PBEsol ΔSCF on r²SCAN geometries run on h-BN (P63/mmc), Si on B's site, at the measured lattice, charge +1, atom: B with 3 N at 1.43 to 1.53 Å, 2.7 Å from the defect (remark: such values missed their lab check, which had only other elements) finished: core-level B 1s binding-energy shift (relative to the perfect crystal) = 1.54 eV
optB88-vdW//rev-vdW-DF2 run on BBB(ads) → B2(ads) + B(ads) on the Ru(0001) surface (remark: not checked against measurements) finished: reaction energy (each species adsorbed separately) = 0.34 eV
RPBE on r²SCAN geometries run on Cu atom dissolved interstitially in amorphous TiSi, starting positions at the largest voids, after relaxation, mean over sites (remark: the same calculation in r2SCAN missed its lab check; a learned potential made the glass; other atoms move most in some hops; single hops understate the barrier to diffusion) finished: barrier of the easiest single hop = 1.27 eV, solution energy at the easiest hop's saddle (against bulk Cu) = 1.31 eV
optB88-vdW//rev-vdW-DF2 run on BH3* → BH2* + H* on Mo(110) precovered with 10.7 F/nm², surface cell area 1.12 nm² (remark: not checked against measurements; the layer rearranges into a higher form than its reference, and a lower one may exist; the layer has a lower arrangement that the search missed) finished: reaction energy (each species adsorbed separately) = -0.27 eV
DFT-HSE06 run on zinc-blende CdS (#216), Mo at an interstitial site (Mo_i) (remark: a lower state may be missing; this method missed its lab check on levels) finished: zero phonon line (hole capture at charge +2) = 1.06 eV, relaxation energy (hole capture at charge +2) = 1.06 eV, mean phonon energy (hole capture at charge +2) = 17 meV, lower bound on the Huang Rhys factor (hole capture at charge +2) = 61.0, classical barrier to nonradiative capture (hole capture at charge +2) = 0.00 eV
r²SCAN on HSE06 geometries run on corundum (Al2O3), O-site N adjacent to a vacancy on the O sublattice (NO–VO), charge +2, spin 1/2, about C1 symmetry, nucleus: Al with 4 O at 1.75 to 1.96 Å and 1 N at 1.86 Å, 1.86 Å from the atom with the most spin (remark: the isotropic part lacks core polarization) finished: isotropic ²⁷Al hyperfine coupling a = -33.5 MHz, axial ²⁷Al hyperfine coupling b (A∥ = a + 2b) = 0.83 MHz
B2GP-PLYP-D3(BJ)//ωB97X-D3(BJ) run on the gas-phase dissociative electron attachment e⁻ + InH3(PMe3) → InH3⁻ + PMe3 (remark: not checked against measurements) finished: thermochemical threshold energy at 0 K = 0.47 eV
DFT-r2SCAN run on oxygen vacancy in W(110)/amorphous Al2O3/W(110) capacitor stack, interface #1, 7.2 Å from the electrode's outermost atomic layer, in amorphous Al2O3, CN = 3 (Al), 8.8×10¹³/cm² (remark: one site in one model) finished: charge state at the electrode's Fermi level = 0.00 e, shortest distance across the vacancy, Al-Al = 2.74 Å